Relaxed structures from a DFT study of interstitial Na at the C core of the basal 90° Shockley partial in SiC (P63mc)

They can include metastable forms and reference structures, such as a clean host or a free molecule. Learned potentials proposed many of the starting structures, and made any amorphous part.

The defect in the dipole's cell (C448NaSi448, charge -1), relaxed in r2SCAN:
897
Lattice="19.5304 -20.1947 -1.4829 17.7455 20.1947 1.5496 0 0 12.3107" pbc="T T T"
Si 6.919 -4.873 -0.053
C 6.961 -3.028 -0.141
C 19.09 -17.978 -0.002
Si 20.892 -17.359 0.009
C 20.982 -15.462 0.021
C 15.687 -15.424 0
Si 17.461 -14.804 0.013
Si 22.779 -14.844 0.026
C 17.499 -12.91 0.025
C 22.816 -12.935 0.038
Si 15.737 -12.274 0.019
Si 21.044 -12.297 0.035
Si 26.392 -12.327 0.048
C 10.43 -10.404 0.016
C 15.736 -10.395 0.027
C 21.054 -10.4 0.044
Si 13.963 -9.771 0.022
Si 19.274 -9.766 0.039
C 8.645 -7.939 0.001
C 13.943 -7.896 0.029
C 19.254 -7.87 0.048
Si 10.413 -7.324 0.025
Si 15.7 -7.259 0.038
C 10.399 -5.47 0.037
C 15.657 -5.379 0.05
C 31.801 -5.322 0.035
Si 12.131 -4.791 0.043
Si 28.175 -4.581 0.038
C 33.714 -2.817 0.013
C 28.165 -2.606 0.005
Si 5.262 -2.355 -0.032
Si 10.304 -2.31 0.05
Si 31.951 -2.153 -0.009
C 26.4 -10.406 0.054
Si 24.621 -9.759 0.053
C 24.616 -7.84 0.063
C 29.968 -7.831 0.053
Si 21.025 -7.238 0.058
Si 26.398 -7.186 0.066
C 20.975 -5.347 0.073
C 26.382 -5.264 0.079
Si 17.405 -4.733 0.062
Si 22.743 -4.7 0.085
C 12.077 -2.903 0.063
C 17.311 -2.842 0.076
C 22.634 -2.806 0.113
Si 15.523 -2.222 0.068
Si 20.809 -2.193 0.098
Si 26.228 -2.08 0.129
C 10.122 -0.409 0.129
C 15.369 -0.334 0.066
C 20.602 -0.309 0.116
Si 13.584 0.287 0.062
Si 18.801 0.318 0.093
C 5.631 -0.52 0.165
Si 24.058 0.367 0.185
C 25.849 -0.224 0.296
C 7.114 -0.522 0.965
C 29.612 -0.196 1.31
Si 7.685 -2.344 1.418
Si 31.399 0.386 1.438
Si 18.238 -17.34 1.539
Si 14.833 -14.774 1.54
Si 7.763 -7.327 1.535
C 7.76 -5.471 1.515
C 4.359 -2.941 1.505
C 30.986 -2.763 1.542
Si 2.649 -2.245 1.497
Si 34.645 -2.191 1.547
Si 29.201 -2.053 1.506
C 2.788 -0.346 1.481
C 34.851 -0.297 1.512
Si 4.569 0.25 1.499
Si 36.651 0.324 1.536
C 4.917 2.139 1.487
C 31.581 2.275 1.51
Si 6.79 2.718 1.458
Si 33.354 2.882 1.531
Si 28.169 3.025 1.528
C 6.832 4.647 1.493
C 28.183 4.873 1.542
Si 8.639 5.28 1.541
Si 29.951 5.457 1.544
C 8.641 7.213 1.547
C 12.21 9.778 1.549
Si 10.43 10.433 1.543
C 15.79 12.303 1.537
C 21.09 12.271 1.544
Si 17.573 12.921 1.538
Si 22.863 12.876 1.543
Si 12.235 12.969 1.532
C 22.886 14.744 1.527
C 17.622 14.812 1.524
Si 19.411 15.432 1.524
Si 14.084 15.479 1.517
C 19.512 17.326 1.506
Si 17.777 17.984 1.5
C 23.656 -15.49 1.563
C 18.326 -15.447 1.551
Si 20.111 -14.822 1.561
C 25.491 -12.961 1.58
C 14.857 -12.891 1.555
C 20.152 -12.922 1.572
Si 13.092 -12.262 1.55
Si 18.385 -12.288 1.566
Si 23.715 -12.31 1.58
C 13.086 -10.396 1.558
C 18.39 -10.399 1.575
C 23.727 -10.401 1.589
Si 11.311 -9.786 1.556
Si 16.615 -9.765 1.569
Si 21.944 -9.765 1.586
Si 27.291 -9.757 1.596
C 11.298 -7.923 1.559
C 16.592 -7.877 1.578
C 21.93 -7.86 1.596
C 27.294 -7.827 1.602
Si 13.054 -7.283 1.565
Si 18.355 -7.247 1.588
Si 23.708 -7.218 1.604
Si 29.075 -7.178 1.591
C 13.024 -5.415 1.572
C 18.304 -5.361 1.602
C 23.669 -5.318 1.62
C 29.086 -5.242 1.58
Si 9.503 -4.816 1.551
Si 14.764 -4.755 1.589
Si 20.062 -4.72 1.614
Si 25.447 -4.652 1.627
Si 30.915 -4.665 1.571
C 9.457 -2.935 1.558
C 14.694 -2.869 1.601
C 19.953 -2.827 1.634
Si 12.918 -2.272 1.603
Si 18.148 -2.207 1.623
C 12.822 -0.384 1.586
C 17.962 -0.321 1.634
Si 11.068 0.163 1.65
Si 16.156 0.305 1.629
C 10.605 2.128 1.596
C 15.967 2.2 1.609
C 21.265 2.226 1.628
C 26.435 2.391 1.634
Si 12.367 2.794 1.599
Si 17.724 2.834 1.611
Si 22.999 2.876 1.634
C 12.276 4.693 1.576
C 17.634 4.724 1.593
C 22.933 4.76 1.603
Si 14.051 5.341 1.582
Si 19.395 5.362 1.595
Si 24.673 5.435 1.592
C 14.008 7.246 1.567
C 19.349 7.254 1.577
C 24.65 7.304 1.574
C 29.956 7.327 1.559
Si 12.217 7.867 1.56
Si 17.567 7.876 1.572
Si 22.875 7.895 1.576
Si 28.183 7.933 1.559
C 17.55 9.765 1.557
C 22.858 9.765 1.563
Si 15.776 10.403 1.551
Si 21.088 10.39 1.558
Si 26.399 10.393 1.562
C 25.357 -2.751 1.664
Si 23.497 -2.162 1.658
C 23.234 -0.283 1.709
Si 21.437 0.334 1.662
Si 26.628 0.545 1.879
Na 8.849 0.634 1.943
Si 28.829 0.551 2.814
Si 6.899 -4.834 3.046
C 6.916 -2.974 3.001
C 32.221 -0.265 2.992
Si 6.91 0.178 3.002
Si 1.99 0.303 3.039
Si 34.017 0.345 3.047
C 7.574 2.111 3.036
C 2.218 2.195 3.033
C 29.009 2.398 3.046
Si 4.041 2.803 3.037
Si 5.935 5.31 3.045
C 16.865 17.353 3.044
C 19.088 -17.978 3.082
Si 20.89 -17.358 3.096
C 20.982 -15.463 3.101
C 15.688 -15.425 3.078
Si 17.463 -14.805 3.091
Si 22.778 -14.842 3.107
C 17.5 -12.911 3.102
C 22.817 -12.934 3.117
Si 15.737 -12.274 3.096
Si 21.044 -12.297 3.114
Si 26.389 -12.327 3.128
C 10.428 -10.403 3.091
C 15.736 -10.395 3.105
C 21.054 -10.4 3.122
C 26.399 -10.407 3.132
Si 13.962 -9.769 3.099
Si 19.274 -9.766 3.117
Si 24.619 -9.759 3.131
C 8.644 -7.933 3.075
C 13.941 -7.892 3.105
C 19.254 -7.87 3.126
C 24.616 -7.84 3.141
C 29.968 -7.832 3.13
Si 10.407 -7.306 3.086
Si 15.698 -7.257 3.117
Si 21.025 -7.238 3.136
Si 26.398 -7.187 3.144
C 10.391 -5.445 3.084
C 15.652 -5.377 3.131
C 31.801 -5.322 3.113
Si 12.14 -4.796 3.11
Si 17.4 -4.731 3.142
Si 28.175 -4.581 3.116
C 12.094 -2.943 3.119
C 33.716 -2.817 3.091
C 28.166 -2.606 3.083
Si 5.209 -2.303 3.054
Si 10.332 -2.297 3.103
Si 31.952 -2.153 3.069
C 10.343 -0.522 3.12
C 5.207 -0.411 3.064
C 13.277 2.165 3.15
C 34.197 2.236 3.07
Si 9.591 2.728 3.145
Si 15.045 2.811 3.146
Si 30.766 2.947 3.055
C 9.534 4.636 3.1
C 14.956 4.708 3.126
C 20.291 4.735 3.139
C 25.553 4.835 3.132
C 30.813 4.82 3.079
Si 11.341 5.297 3.109
Si 16.726 5.349 3.129
Si 22.042 5.381 3.138
Si 27.306 5.473 3.09
C 11.318 7.219 3.097
C 16.681 7.248 3.112
C 22.004 7.266 3.118
C 27.3 7.334 3.096
Si 9.534 7.857 3.088
Si 14.894 7.87 3.106
Si 20.226 7.879 3.114
Si 25.525 7.921 3.109
C 9.538 9.781 3.081
C 14.883 9.769 3.092
C 20.207 9.76 3.099
C 25.514 9.78 3.101
Si 13.105 10.413 3.086
Si 18.435 10.395 3.094
Si 23.74 10.39 3.099
C 13.119 12.324 3.074
C 18.443 12.286 3.08
C 23.736 12.262 3.086
Si 14.911 12.938 3.073
Si 20.219 12.901 3.081
C 14.959 14.834 3.059
C 20.255 14.781 3.068
Si 22.033 15.381 3.071
Si 16.759 15.455 3.06
C 20.975 -5.346 3.151
C 26.383 -5.264 3.156
Si 22.743 -4.7 3.164
C 17.298 -2.84 3.159
C 22.633 -2.806 3.191
Si 15.502 -2.222 3.155
Si 20.808 -2.192 3.178
Si 26.229 -2.08 3.206
C 15.312 -0.337 3.176
C 20.601 -0.308 3.195
Si 13.482 0.263 3.203
Si 18.798 0.318 3.175
C 18.627 2.211 3.155
C 23.878 2.258 3.18
Si 20.374 2.849 3.161
Si 25.577 2.973 3.17
Si 24.059 0.367 3.262
C 25.85 -0.224 3.373
C 7.798 -0.514 4.355
C 29.614 -0.197 4.388
Si 7.798 -2.307 4.521
Si 31.402 0.385 4.517
Si 18.239 -17.339 4.622
C 18.327 -15.446 4.631
Si 14.833 -14.773 4.617
Si 20.113 -14.822 4.642
C 14.856 -12.89 4.632
Si 13.091 -12.261 4.627
Si 18.385 -12.287 4.644
C 13.085 -10.394 4.635
Si 11.309 -9.783 4.628
Si 16.614 -9.765 4.647
C 11.294 -7.918 4.625
Si 7.764 -7.325 4.609
Si 13.051 -7.283 4.644
C 7.767 -5.47 4.588
Si 9.521 -4.834 4.623
Si 30.915 -4.665 4.649
C 9.519 -2.985 4.636
C 4.361 -2.907 4.604
C 30.987 -2.763 4.62
Si 2.646 -2.232 4.596
Si 34.643 -2.191 4.63
Si 29.202 -2.053 4.584
C 2.781 -0.335 4.605
C 34.846 -0.297 4.598
Si 4.566 0.274 4.635
Si 36.643 0.325 4.63
C 4.883 2.168 4.592
C 31.583 2.275 4.588
Si 6.734 2.773 4.577
Si 33.357 2.881 4.61
Si 28.169 3.025 4.605
C 6.808 4.681 4.595
C 28.183 4.873 4.619
Si 8.622 5.279 4.636
Si 29.951 5.458 4.621
C 8.638 7.213 4.627
C 13.999 7.234 4.644
C 29.956 7.327 4.636
Si 12.209 7.857 4.638
Si 17.566 7.874 4.65
Si 28.182 7.934 4.636
C 12.207 9.773 4.625
C 17.55 9.764 4.635
C 22.858 9.767 4.64
Si 10.429 10.431 4.62
Si 15.775 10.402 4.629
Si 21.088 10.391 4.636
Si 26.398 10.398 4.637
C 15.789 12.302 4.615
C 21.089 12.273 4.623
Si 17.572 12.921 4.616
Si 22.863 12.881 4.625
Si 12.235 12.969 4.61
C 22.88 14.747 4.614
C 17.619 14.812 4.604
Si 19.407 15.434 4.607
Si 14.084 15.479 4.595
C 19.505 17.33 4.597
Si 17.769 17.984 4.587
C 17.94 19.88 4.571
C 23.651 -15.479 4.653
C 20.153 -12.922 4.651
C 25.488 -12.949 4.666
Si 23.713 -12.307 4.662
C 18.39 -10.399 4.652
C 23.725 -10.399 4.668
Si 21.943 -9.764 4.664
Si 27.291 -9.758 4.674
C 16.591 -7.877 4.656
C 21.93 -7.859 4.674
C 27.294 -7.828 4.679
Si 18.355 -7.247 4.666
Si 23.708 -7.218 4.682
Si 29.075 -7.178 4.668
C 13.016 -5.417 4.655
C 18.303 -5.36 4.68
C 23.669 -5.319 4.698
C 29.086 -5.242 4.657
Si 14.751 -4.747 4.667
Si 20.061 -4.72 4.692
Si 25.447 -4.652 4.705
C 14.658 -2.859 4.685
C 19.95 -2.827 4.712
C 25.358 -2.751 4.741
Si 12.861 -2.251 4.676
Si 18.143 -2.205 4.701
Si 23.497 -2.162 4.735
C 17.954 -0.32 4.713
Si 10.637 0.169 4.735
Si 16.141 0.303 4.712
Si 21.439 0.335 4.739
C 10.507 2.093 4.684
C 15.965 2.198 4.688
C 21.266 2.226 4.704
C 26.435 2.391 4.711
Si 12.314 2.749 4.679
Si 17.722 2.833 4.689
Si 23 2.876 4.711
C 12.248 4.663 4.654
C 17.632 4.723 4.671
C 22.933 4.76 4.68
Si 14.032 5.323 4.658
Si 19.393 5.362 4.673
Si 24.673 5.435 4.669
C 19.348 7.253 4.655
C 24.65 7.304 4.651
Si 22.876 7.896 4.653
C 12.612 -0.377 4.76
C 23.236 -0.283 4.786
Si 26.629 0.546 4.955
Si 7.293 0.208 5.897
Si 28.829 0.551 5.889
C 8.644 -7.939 6.15
Si 6.915 -4.843 6.121
C 6.966 -2.99 6.079
Si 5.283 -2.26 6.12
Si 31.952 -2.152 6.148
C 5.449 -0.364 6.135
C 32.221 -0.265 6.073
Si 1.993 0.31 6.144
Si 34.017 0.346 6.131
C 7.634 2.11 6.09
C 2.213 2.202 6.128
C 29.009 2.398 6.123
Si 4.032 2.816 6.135
Si 30.766 2.947 6.132
Si 5.927 5.329 6.138
C 14.958 14.834 6.138
C 20.259 14.79 6.15
Si 16.758 15.456 6.141
C 16.863 17.353 6.13
C 19.092 -17.976 6.168
Si 20.895 -17.356 6.187
C 20.983 -15.46 6.186
C 15.687 -15.423 6.155
Si 17.462 -14.803 6.168
Si 22.78 -14.843 6.196
C 17.499 -12.91 6.18
C 22.817 -12.934 6.201
Si 15.736 -12.273 6.173
Si 21.044 -12.296 6.193
Si 26.391 -12.326 6.21
C 10.43 -10.403 6.166
C 15.736 -10.395 6.182
C 21.054 -10.4 6.2
C 26.4 -10.405 6.212
Si 13.962 -9.77 6.176
Si 19.274 -9.766 6.195
Si 24.62 -9.758 6.21
C 13.94 -7.895 6.182
C 19.253 -7.869 6.204
C 24.616 -7.84 6.219
C 29.968 -7.831 6.208
Si 10.411 -7.324 6.162
Si 15.696 -7.256 6.193
Si 21.025 -7.238 6.214
Si 26.398 -7.186 6.221
C 10.395 -5.472 6.164
C 15.648 -5.375 6.206
C 20.975 -5.346 6.228
C 26.383 -5.264 6.234
C 31.801 -5.322 6.191
Si 12.129 -4.798 6.191
Si 17.397 -4.73 6.218
Si 22.743 -4.7 6.241
Si 28.176 -4.581 6.193
C 12.069 -2.919 6.215
C 17.291 -2.838 6.234
C 33.715 -2.817 6.172
C 28.166 -2.607 6.16
Si 10.292 -2.372 6.219
Si 15.492 -2.217 6.226
Si 18.802 0.319 6.248
C 13.267 2.166 6.222
C 18.63 2.212 6.23
C 34.198 2.237 6.151
Si 9.525 2.661 6.189
Si 15.038 2.811 6.218
Si 20.376 2.849 6.237
Si 25.577 2.973 6.247
C 9.526 4.613 6.18
C 14.951 4.706 6.201
C 20.292 4.735 6.216
C 25.554 4.835 6.209
C 30.813 4.821 6.156
Si 11.324 5.282 6.186
Si 16.723 5.348 6.204
Si 22.043 5.382 6.214
Si 27.306 5.473 6.168
C 11.314 7.212 6.175
C 16.679 7.247 6.189
C 22.004 7.266 6.195
C 27.3 7.334 6.173
Si 9.534 7.857 6.166
Si 14.891 7.866 6.181
Si 20.227 7.88 6.191
Si 25.525 7.921 6.185
C 9.537 9.782 6.159
C 14.882 9.767 6.168
C 20.207 9.761 6.177
C 25.514 9.78 6.177
Si 13.104 10.411 6.162
Si 18.437 10.396 6.171
Si 23.74 10.391 6.176
C 13.119 12.323 6.151
C 18.446 12.289 6.158
C 23.738 12.261 6.164
Si 14.91 12.938 6.151
Si 20.222 12.907 6.159
Si 22.037 15.402 6.154
C 22.634 -2.805 6.268
Si 20.809 -2.192 6.254
Si 26.23 -2.08 6.284
C 15.291 -0.333 6.252
C 20.604 -0.308 6.27
Si 13.445 0.267 6.265
Si 24.061 0.367 6.339
C 23.879 2.258 6.257
C 9.877 -0.548 6.464
C 25.852 -0.223 6.451
C 8.245 -0.547 7.254
C 29.61 -0.196 7.465
Si 7.867 -2.381 7.574
Si 31.397 0.386 7.594
Si 6.769 2.767 7.635
Si 18.233 -17.334 7.698
C 18.324 -15.443 7.708
Si 14.832 -14.773 7.695
Si 20.108 -14.818 7.72
C 25.493 -12.959 7.747
C 14.857 -12.89 7.709
C 20.15 -12.919 7.729
Si 13.092 -12.263 7.705
Si 18.383 -12.286 7.722
Si 23.717 -12.308 7.741
C 13.087 -10.397 7.713
C 18.389 -10.397 7.73
C 23.727 -10.4 7.746
Si 11.311 -9.789 7.706
Si 16.613 -9.764 7.724
Si 21.945 -9.764 7.742
C 11.297 -7.927 7.705
C 16.589 -7.876 7.732
Si 7.764 -7.343 7.686
Si 13.051 -7.286 7.719
Si 18.354 -7.246 7.743
Si 29.075 -7.177 7.746
C 7.772 -5.493 7.666
C 13.018 -5.416 7.729
C 29.086 -5.242 7.735
Si 9.533 -4.896 7.715
Si 14.753 -4.749 7.744
Si 30.914 -4.664 7.727
C 4.398 -2.891 7.663
C 30.985 -2.763 7.697
Si 2.678 -2.226 7.668
Si 34.645 -2.19 7.71
Si 29.2 -2.053 7.661
C 2.866 -0.33 7.676
C 34.853 -0.296 7.683
Si 4.686 0.282 7.676
Si 36.655 0.327 7.719
C 10.525 2.084 7.748
C 4.92 2.175 7.671
C 31.58 2.276 7.665
Si 12.323 2.762 7.746
Si 33.354 2.883 7.687
Si 28.169 3.025 7.682
C 6.819 4.676 7.674
C 12.251 4.669 7.73
C 17.634 4.725 7.746
C 28.183 4.873 7.697
Si 8.632 5.279 7.707
Si 14.034 5.327 7.733
Si 19.395 5.363 7.749
Si 24.673 5.435 7.746
Si 29.951 5.458 7.698
C 8.64 7.214 7.705
C 14 7.236 7.722
C 19.349 7.255 7.732
C 24.65 7.304 7.728
C 29.956 7.327 7.713
Si 12.21 7.858 7.712
Si 17.567 7.875 7.725
Si 22.876 7.896 7.73
Si 28.183 7.934 7.712
C 12.207 9.773 7.701
C 17.551 9.765 7.712
C 22.858 9.765 7.716
Si 10.43 10.432 7.697
Si 15.776 10.402 7.704
Si 21.089 10.392 7.713
Si 26.398 10.394 7.712
C 15.79 12.303 7.692
C 21.092 12.275 7.7
Si 17.574 12.923 7.694
Si 22.865 12.883 7.7
Si 12.235 12.969 7.687
C 17.621 14.814 7.684
C 22.889 14.752 7.689
Si 19.409 15.439 7.688
Si 14.084 15.48 7.674
C 19.506 17.333 7.686
Si 17.771 17.986 7.673
C 17.943 19.882 7.666
Si 27.292 -9.755 7.752
C 21.931 -7.86 7.751
C 27.294 -7.826 7.757
Si 23.708 -7.218 7.759
C 18.302 -5.36 7.755
C 23.67 -5.318 7.775
Si 20.061 -4.72 7.768
Si 25.447 -4.652 7.782
C 9.549 -3.068 7.752
C 14.662 -2.858 7.762
C 19.951 -2.827 7.787
C 25.358 -2.751 7.818
Si 12.871 -2.257 7.759
Si 18.144 -2.205 7.774
Si 23.498 -2.162 7.812
C 12.601 -0.375 7.827
C 17.962 -0.319 7.782
Si 16.153 0.307 7.771
Si 21.442 0.335 7.814
C 15.971 2.201 7.756
C 21.267 2.227 7.781
C 26.435 2.391 7.789
Si 17.726 2.836 7.762
Si 23.001 2.876 7.789
C 22.934 4.76 7.758
C 23.238 -0.283 7.863
Si 10.71 0.177 7.909
Si 26.628 0.546 8.034
Si 7.507 0.207 8.904
Si 28.827 0.552 8.968
C 6.998 -2.985 9.136
C 32.216 -0.265 9.148
C 7.71 2.1 9.142
C 19.089 -17.973 9.235
C 15.686 -15.423 9.233
Si 17.46 -14.802 9.246
C 10.432 -10.405 9.247
C 8.648 -7.95 9.228
Si 10.417 -7.341 9.248
Si 6.928 -4.856 9.194
C 33.712 -2.817 9.248
C 28.165 -2.606 9.238
Si 5.318 -2.271 9.181
Si 31.95 -2.152 9.225
C 5.63 -0.377 9.161
Si 2.071 0.307 9.223
Si 34.01 0.348 9.205
C 2.243 2.2 9.211
C 34.193 2.239 9.227
C 29.008 2.398 9.201
Si 4.074 2.797 9.222
Si 30.765 2.947 9.21
C 4.135 4.703 9.222
C 30.812 4.82 9.234
Si 5.942 5.312 9.222
Si 27.307 5.473 9.245
Si 9.537 7.861 9.242
C 9.539 9.784 9.237
C 14.884 9.77 9.245
Si 13.105 10.413 9.238
Si 18.438 10.398 9.248
C 13.12 12.325 9.228
C 18.449 12.292 9.235
C 23.737 12.255 9.24
Si 14.911 12.939 9.228
Si 20.226 12.91 9.236
C 14.959 14.835 9.216
C 20.27 14.796 9.226
Si 22.052 15.412 9.223
Si 16.759 15.457 9.22
C 16.863 17.354 9.211
Si 20.892 -17.352 9.25
C 20.98 -15.457 9.257
Si 22.778 -14.841 9.267
C 17.498 -12.909 9.258
C 22.815 -12.933 9.275
Si 15.736 -12.273 9.251
Si 21.043 -12.295 9.27
Si 26.394 -12.324 9.285
C 15.735 -10.394 9.26
C 21.054 -10.399 9.277
C 26.401 -10.404 9.289
Si 13.961 -9.77 9.255
Si 19.274 -9.765 9.272
Si 24.621 -9.758 9.287
C 13.939 -7.892 9.262
C 19.254 -7.869 9.281
C 24.616 -7.84 9.296
C 29.968 -7.83 9.286
Si 15.696 -7.257 9.271
Si 21.025 -7.238 9.291
Si 26.398 -7.186 9.299
C 10.409 -5.494 9.256
C 15.65 -5.375 9.283
C 20.976 -5.347 9.305
C 26.383 -5.263 9.311
C 31.8 -5.322 9.269
Si 12.143 -4.813 9.273
Si 17.399 -4.731 9.295
Si 22.744 -4.7 9.318
Si 28.175 -4.581 9.271
C 12.104 -2.937 9.298
C 17.298 -2.84 9.31
C 22.635 -2.806 9.345
Si 10.342 -2.411 9.308
Si 15.503 -2.221 9.3
Si 20.811 -2.192 9.329
C 15.322 -0.333 9.307
C 20.608 -0.308 9.345
Si 13.508 0.281 9.309
Si 18.809 0.32 9.319
C 13.293 2.176 9.282
C 18.631 2.213 9.305
C 23.878 2.258 9.335
Si 9.584 2.694 9.252
Si 15.056 2.821 9.287
Si 20.377 2.85 9.314
Si 25.577 2.973 9.325
C 9.546 4.629 9.254
C 14.96 4.714 9.276
C 20.292 4.736 9.292
C 25.554 4.835 9.287
Si 11.339 5.297 9.263
Si 16.729 5.353 9.279
Si 22.043 5.382 9.292
C 11.32 7.221 9.254
C 16.683 7.251 9.266
C 22.005 7.266 9.272
C 27.301 7.334 9.251
Si 14.895 7.871 9.257
Si 20.228 7.881 9.268
Si 25.525 7.919 9.262
C 20.208 9.762 9.254
C 25.514 9.777 9.254
Si 23.739 10.386 9.253
Si 26.229 -2.08 9.362
Si 24.059 0.367 9.418
C 25.85 -0.223 9.529
C 9.985 -0.579 9.562
C 8.452 -0.573 10.24
C 29.61 -0.196 10.543
Si 7.889 -2.401 10.642
C 7.778 -5.504 10.738
C 4.399 -2.906 10.716
Si 2.691 -2.232 10.738
Si 29.2 -2.053 10.739
C 34.849 -0.296 10.747
Si 31.396 0.386 10.672
C 31.579 2.276 10.743
Si 6.857 2.719 10.725
Si 17.784 17.987 10.747
C 17.989 19.883 10.745
Si 18.235 -17.336 10.771
C 18.324 -15.444 10.784
Si 14.832 -14.773 10.773
Si 20.108 -14.819 10.795
C 25.493 -12.96 10.816
C 14.857 -12.891 10.788
C 20.15 -12.92 10.805
Si 13.092 -12.263 10.783
Si 18.383 -12.286 10.8
Si 23.716 -12.309 10.814
C 13.086 -10.397 10.792
C 18.389 -10.398 10.808
C 23.727 -10.401 10.823
Si 11.311 -9.789 10.79
Si 16.614 -9.765 10.802
Si 21.945 -9.764 10.819
Si 27.292 -9.755 10.829
C 11.297 -7.926 10.794
C 16.591 -7.877 10.809
C 21.931 -7.859 10.829
C 27.294 -7.826 10.835
Si 7.767 -7.351 10.761
Si 13.052 -7.285 10.804
Si 18.355 -7.247 10.82
Si 23.708 -7.218 10.837
Si 29.076 -7.177 10.824
C 13.02 -5.414 10.817
C 18.305 -5.361 10.832
C 29.086 -5.242 10.813
Si 9.54 -4.901 10.799
Si 14.76 -4.752 10.826
Si 20.063 -4.72 10.845
Si 30.914 -4.664 10.804
C 9.562 -3.076 10.825
C 14.68 -2.863 10.842
C 30.985 -2.763 10.775
Si 12.901 -2.26 10.84
Si 18.152 -2.206 10.849
Si 34.644 -2.19 10.781
C 2.976 -0.34 10.761
Si 4.888 0.243 10.794
Si 16.177 0.309 10.839
Si 36.648 0.329 10.775
C 4.996 2.144 10.765
C 10.598 2.116 10.797
C 15.975 2.204 10.832
Si 12.371 2.792 10.813
Si 17.73 2.838 10.839
Si 33.352 2.883 10.765
Si 28.169 3.025 10.761
C 6.849 4.648 10.754
C 12.275 4.691 10.806
C 17.636 4.727 10.824
C 22.933 4.76 10.836
C 28.182 4.873 10.775
Si 8.649 5.287 10.782
Si 14.051 5.34 10.81
Si 19.396 5.364 10.827
Si 24.673 5.434 10.824
Si 29.951 5.457 10.777
C 8.644 7.218 10.781
C 14.008 7.246 10.799
C 19.35 7.255 10.809
C 24.651 7.304 10.806
C 29.957 7.326 10.791
Si 12.217 7.868 10.789
Si 17.568 7.877 10.803
Si 22.876 7.894 10.808
Si 28.184 7.932 10.791
C 12.21 9.779 10.779
C 17.551 9.767 10.789
C 22.858 9.764 10.794
Si 10.431 10.434 10.775
Si 15.777 10.404 10.782
Si 21.089 10.392 10.791
Si 26.399 10.387 10.791
C 15.792 12.305 10.769
C 21.094 12.275 10.777
Si 17.576 12.924 10.771
Si 22.868 12.881 10.775
Si 12.235 12.97 10.765
C 17.626 14.815 10.759
C 22.899 14.752 10.76
Si 19.415 15.441 10.762
Si 14.083 15.479 10.751
C 19.521 17.337 10.755
C 23.669 -5.318 10.853
Si 25.447 -4.652 10.86
C 19.956 -2.828 10.864
C 25.357 -2.751 10.897
Si 23.497 -2.162 10.89
C 12.733 -0.369 10.86
C 17.975 -0.32 10.853
C 23.235 -0.283 10.941
Si 10.937 0.215 10.917
Si 21.439 0.335 10.893
C 21.265 2.226 10.86
C 26.435 2.391 10.867
Si 23 2.876 10.867
Si 26.627 0.545 11.112
Si 8.303 0.169 11.971
Si 28.827 0.551 12.047
C 32.218 -0.265 12.225
Si 2.026 0.306 12.247
C 7.874 2.086 12.226
Si 34.014 0.347 12.279
C 2.23 2.2 12.263
C 34.194 2.238 12.303
C 29.008 2.398 12.28
Si 4.06 2.801 12.27
Si 9.675 2.759 12.322
Si 30.765 2.947 12.288
C 4.132 4.704 12.281
C 9.581 4.664 12.328
C 30.812 4.82 12.312
Si 5.942 5.311 12.281
Si 11.363 5.32 12.341
Si 27.306 5.473 12.323
C 11.329 7.235 12.33
C 16.685 7.252 12.344
C 27.301 7.333 12.329
Si 9.54 7.861 12.321
Si 14.898 7.875 12.337
Si 20.227 7.88 12.347
Si 25.526 7.919 12.342
C 9.539 9.784 12.315
C 14.885 9.772 12.323
C 20.208 9.761 12.331
C 25.514 9.778 12.334
Si 13.106 10.414 12.317
Si 18.437 10.397 12.326
Si 23.739 10.385 12.331
C 13.12 12.325 12.306
C 18.448 12.29 12.312
C 23.737 12.254 12.317
Si 14.911 12.938 12.305
Si 20.225 12.906 12.313
C 14.959 14.834 12.292
C 20.269 14.79 12.3
Si 22.051 15.398 12.292
Si 16.758 15.456 12.294
C 16.863 17.352 12.279
C 13.302 2.181 12.365
C 18.627 2.212 12.386
C 23.877 2.258 12.413
Si 15.063 2.826 12.37
Si 20.374 2.849 12.393
Si 25.577 2.973 12.403
C 14.965 4.718 12.356
C 20.291 4.735 12.371
C 25.553 4.835 12.365
Si 16.733 5.355 12.359
Si 22.043 5.381 12.37
C 22.004 7.266 12.35
C 17.963 19.881 13.786
